According to MACE-MPA-0 (machine-learned potential), SrRu2GeO6 [P4/mmm, no. 123] (at 2 GPa) has a V/N of 12 Å3/atom.
According to PET-OMAD-S (machine-learned potential), TaNb3P4 [C2] has a bulk elastic modulus of 183 GPa.
According to DFT (PBEsol), MnNi2Si [Fm-3m] has a net magnetization of 0.9 μB per atom.
According to SevenNet-l3i5 (machine-learned potential), SiPb [P63/mmc] has an isotropic shear modulus μ (Hill approximation) of 8.54 GPa, an E_VRH of 23.89 GPa, an elastic modulus C11 of 40.06 GPa, an elastic modulus C12 of 35.65 GPa, an elastic modulus C13 of 37.67 GPa and an elastic modulus C33 of 65.98 GPa.
According to SevenNet-l3i5 (machine-learned potential), Heusler CrFe2Al has a vL (polycrystal) of 6.310 km/s, an aggregate shear-wave velocity VS of 2.917 km/s and an elastic-constant Debye temperature TD of 434.8 K.
According to DFT-LDA, α-alane (aluminum hydride) (-0.8% biaxial strain in the (0001) plane) has a lowest ω_opt(Γ) (< 0 if imaginary) of 272.5 cm^-1.
At the HSE06 hybrid DFT level, lanthanum nickel zinc oxide (La2NiZnO6) [R-3, no. 148] (+3% uniaxial strain along [0001], other dimensions held) shows a calculated Eg (direct) of 2.531 eV.
According to PBE+D3(BJ), zirconium rhenium selenide (ZrReSe4) [P-6m2, no. 187] has a mass density of 7.478 g cm⁻³, a mean nearest-neighbor separation of 2.604 Å, an a-axis length of 3.507 Å, a length of lattice vector c of 12.37 Å and a ⟨d⟩ from the Zr site to its 6 NNs of 2.667 Å.
At the WC level, hafnium tungsten oxide (HfWO5) [Pm, no. 6] (remark: doubtful: it includes the strain energy of another functional's geometry) shows an E_form of -2.7 eV/atom.
According to DFT-LDA, SrLiSn [P63/mmc] (+1.5% biaxial strain in the (0001) plane, other dimensions held) has an elastic strain energy of 3.676 meV atom⁻¹ and an average in-plane stress (tensile positive) of 1.468 GPa.
At the revTPSS level, calcium hafnium aluminum carbide (Ca3Hf3Al2C2) [P-4m2, no. 115] (+1% uniaxial strain along [110]) shows a N(E) within ~0.2 eV of EF of 0.337 states/eV per atom.
According to DFT-LDA, C14 Laves phase NbFe2 (-3% biaxial strain in the (0001) plane) (remark: doubtful) has a net magnetization of 0.2 μB per atom.
At the r2SCAN meta-GGA level, PZT 50/50 (Pb2ZrTiO6) [Amm2, no. 38] (-2.25% biaxial strain in the (001) plane) shows a calculated E_gap of 2.7 eV.
According to DFT (PBE), ZrSi5N8 [Pm, no. 6] has an E_form of -1.0 eV/atom.
According to WC, intermetallic HfVMn [Imma, no. 74] (+2% uniaxial strain along [001], other dimensions held) has a N(E) within ~0.2 eV of EF of 0.655 states/eV per atom, an elastic strain energy of 4.972 meV atom⁻¹ and a uniaxial stress (tension positive) of 5.339 GPa.
At the GFN1-xTB (tight binding) level, zinc-blende GaP [F-43m] (-2% biaxial strain in the (110) plane) shows a lowest ω_opt(Γ) (< 0 if imaginary) of 305.5 cm^-1.